Computed values

compound; system; functional; remark; angle of reflection θr of Ar relative to the normal [degrees]; scattering angle θ of reflected argon (from the direction of incidence) [degrees]
(0001) facet of a graphite crystal; one impact of a neutral 5 eV Ar atom, incident at 60° from the normal, on a line that passes 1.42 Å from C at the top and 1.17 Å from C at the top, slab at 0 K; r²SCAN molecular dynamics; "not checked against measurements; one trajectory, not a mean"; 67; 53